DFT results

| Formula | Case | Functional | Remark | Result |
|---|---|---|---|---|
| NH₂-functionalized α-cristobalite SiO₂(101) (4.9 groups nm⁻²) | reaction Ru(tmm)(CO)3 → Ru(tmm)(CO)2* + CO (Ru(tmm)(CO)3 = tricarbonyl(trimethylenemethane)ruthenium), surface cell area 1.63 nm², p = 10 Pa | transition-state theory on rev-vdW-DF2//r²SCAN+rVV10 | this method missed its lab check on sticking probabilities; a lower path may exist; the slab has a lower form; the surface is metastable, as it has a lower form | Arrhenius activation energy of the surface reaction starting from the adsorbed state at 250 °C 1.55 eV; log10 of the first-order rate constant for reaction of the adsorbed species, in s⁻¹, at 250 °C -1.9; log10 of the rate constant of the reverse reaction in s⁻¹ at 250 °C 6.4; base-10 logarithm of the reactive sticking coefficient, 250 °C -15.4 |
| Ru (101̄0), bare | reaction Hf(NMe2)4 → C8H23HfN4* + H* (by C-H scission; Hf(NMe2)4 = tetrakis(dimethylamido)hafnium) at a full inhibitor layer of (dimethylamino)trimethylsilane (bound by SiMe3(NMe2) → SiC5H14N* + ½ H2; 2.2 per nm²), 0.92 nm² supercell | optB88-vdW//r²SCAN+rVV10 | not checked against measurements; crowded by its periodic images; its electronic state is in doubt; r2SCAN+rVV10's magnetism here may be an artefact | transition-state energy relative to the adsorbed state 0.98 eV |